1. tetragonal AgO (space group No. 133): r2SCAN D_calc 7.37 g/cc, crystal binding energy relative to isolated atoms 2.67 eV/atom, DOS at the Fermi level 0.156 per eV per atom; vs experimental value: AgO (P21/c): density 7.4 g/cm³ (pycnometer)
2. Al2AsP (space group P-4m2): r2SCAN+rVV10 D_calc 3.08 g/cc, E_hull (compound itself excluded from the hull) 6 meV/atom, crystal binding energy relative to isolated atoms 4.19 eV/atom